DFT results

RPBE//rev-vdW-DF2 gives *OSiO → *SiO + *O on NbSi2(10-12) (Si-terminated) (remark: the surface itself rearranges; the barrier may be too low, as DFT didn't follow the whole path) an intrinsic activation energy of the surface step, from the adsorbed reactant of 0.52 eV.